DFT results

Within GGA-PBEsol, a (100)-cut slab of Ca$_4$GeS$_5$ (about 9 Å thick (on the ordered crystal's own axes), with Pb for the outermost Ca) is found to have an electron affinity (EA) of 2.75 eV.
In the lab, bulk Zn2SiO4 (willemite, R-3) shows a band gap of 5.4 eV. Within DFT-LDA, a (100)-oriented surface of Zn$_2$SiO$_4$ (zinc silicate) (space group I$\bar{4}$2m, no. 121) (9.4 Å film) is found to have a calculated VBM–CBM gap of 2.37 eV.